indium gallium oxide (amorphous, 1 In per 2 Ga), O atom (neighbours Ga at 1.86 Å (which has 4 O), Ga at 1.96 Å (5 O), Ga at 2.17 Å (5 O), In at 2.28 Å (7 O)), defect-free, melt-quenched sample 1, broadened by 1 eV, energy scale aligned to the experimental peak of ZnO
functional: r²SCAN with half a core hole
remark: not checked against measurements; a learned potential made the glass
peak cross-section of the O K-edge absorption (1st of 4 peaks): 1.08 Mb
peak cross-section of the O K-edge absorption (2nd of 4 peaks): 1.06 Mb
peak cross-section of the O K-edge absorption (3rd of 4 peaks): 1.00 Mb
peak cross-section of the O K-edge absorption (4th of 4 peaks): 0.60 Mb